DFT results

| Crystal | Symmetry | Theory | Theoretical energy band gap [eV] |
|---|---|---|---|
| Ruddlesden-Popper Ba₂ZrO₄ | I4/mmm, tetragonal | LAK | 3.7 |